Computed values

CdTe, doped with 10^18.8 cm⁻³ P, grown at 1000 °C with anion share 0.3 | VASP (PBEsol with hybrid band edges) | common logarithm of the number of holes per cubic centimeter 18.28 | log10 of the number of compensating elementary charges per cm³ 18.56 | solid solubility as log10(atoms/cm³) 18.90 | supersaturation (μ − μ_sat) -0.0443 eV
GaAs, doped with 10^18 cm⁻³ C, grown at 1000 °C with anion share 0.25 | VASP (PBEsol with hybrid band edges) | common logarithm of the number of holes per cubic centimeter 17.96 | acceptor level EA 0.0205 eV | solid solubility as log10(atoms/cm³) 15.70 | supersaturation (μ − μ_sat) 0.716 eV
As/Cl co-doped ZnTe (As: 10^18.3 cm⁻³, Cl: 10^17 cm⁻³, growth temperature: 625 °C, anion share: 0.8) | Our DFT code (r2SCAN) | common logarithm of the number of holes per cubic centimeter 18.25 | acceptor level EA 0.0447 eV | supersaturation (μ − μ_sat) 0.259 eV
GaSb (dopant: Si, doping density: 10^18.1/cm³, growth: 520 °C at anion share 0.5) | HSE (33% exact exchange) defect energies in mass action | common logarithm of the number of holes per cubic centimeter 18.10 | log10 of the number of compensating elementary charges per cm³ 14.79 | solid solubility as log10(atoms/cm³) 18.70 | supersaturation (μ − μ_sat) -0.185 eV
GaP, doped with 10^18.5 cm⁻³ Zn, grown at 1000 °C with anion share 0.6 and 10^−2 bar of hydrogen, annealed at 500 °C | HSE (33% exact exchange) defect energies in mass action | common logarithm of the number of holes per cubic centimeter 18.34
CdTe–ZnTe mixed crystal with 50% ZnTe and Li impurities at a density of 10^20.7 cm⁻³ (growth conditions: 1000 °C, anion share 1) | VASP (PBEsol) | common logarithm of the number of holes per cubic centimeter 20.24 | acceptor level EA 0.0472 eV | log10 of the number of compensating elementary charges per cm³ 19.75 | supersaturation (μ − μ_sat) -0.0969 eV
4H-SiC crystal grown in hydrogen (10^−1 bar, 2200 °C, anion share 1) with Al incorporated at 10^20.7 cm⁻³ | HSE06 defect energies in mass action (remark: hydrogen from H2 or its compound with the anion, whichever gives it the lower chemical potential) | common logarithm of the number of holes per cubic centimeter 20.36 | supersaturation (μ − μ_sat) 0.460 eV
SnS (dopant: Na, doping density: 10^19.95/cm³, growth: 500 °C at anion share 0.98) | VASP (PBEsol) | common logarithm of the number of holes per cubic centimeter 19.99 | log10 of the number of compensating elementary charges per cm³ 13.4 | supersaturation (μ − μ_sat) -0.216 eV
GaSb–AlSb mixed crystal with 12% AlSb and Zn impurities at a density of 10^18.85 cm⁻³ (growth conditions: 550 °C, anion share 0) | Our DFT code (r2SCAN) | common logarithm of the number of holes per cubic centimeter 19.26 | acceptor level EA 0.0134 eV | solid solubility as log10(atoms/cm³) 20.22 | supersaturation (μ − μ_sat) -0.446 eV
CdTe (dopant: Cu, doping density: 10^20.5/cm³, growth: 900 °C at anion share 0.9) | VASP (PBEsol with hybrid band edges) | common logarithm of the number of holes per cubic centimeter 17.75 | acceptor level EA 0.143 eV | solid solubility as log10(atoms/cm³) 19.72 | supersaturation (μ − μ_sat) 0.131 eV
sodium-doped ZnTe with a dopant concentration of 10^16 cm⁻³, annealed at 500 °C after growth at 850 °C, an anion share of 1 and a hydrogen partial pressure of 10^−1 bar | VASP (PBEsol) | common logarithm of the number of holes per cubic centimeter 19.19 | acceptor level EA 0.0447 eV | log10 of the number of compensating elementary charges per cm³ 14.29
Si, doped with 10^19.4 cm⁻³ B, grown at 1200 °C | HSE with exchange set by host (25% Si, 33% Ge) | common logarithm of the number of holes per cubic centimeter 19.40 | solid solubility as log10(atoms/cm³) 19.68 | supersaturation (μ − μ_sat) -0.131 eV
WS2, doped with 10^20.27 cm⁻³ Nb, grown at 900 °C with anion share 0.4 | Our DFT code (r2SCAN) | common logarithm of the number of holes per cubic centimeter 20.27 | acceptor level EA 0.110 eV | solid solubility as log10(atoms/cm³) 20.47 | supersaturation (μ − μ_sat) -0.117 eV
GaP, doped with 10^18.3 cm⁻³ Be, grown at 900 °C with anion share 0.6 | VASP (PBEsol with hybrid band edges) | common logarithm of the number of holes per cubic centimeter 18.19 | acceptor level EA 0.0392 eV | log10 of the number of compensating elementary charges per cm³ 16.25 | supersaturation (μ − μ_sat) -0.403 eV
1700 °C-grown cubic BN (anion share 1) Be-doped to 10^19.4 cm⁻³ | Our DFT code (r2SCAN) | common logarithm of the number of holes per cubic centimeter 18.84 | acceptor level EA 0.174 eV | supersaturation (μ − μ_sat) -0.318 eV
Ga-doped GeSi (5% Si, [Ga] = 10^20.11 cm⁻³) grown at 700 °C | VASP (PBEsol) | common logarithm of the number of holes per cubic centimeter 20.11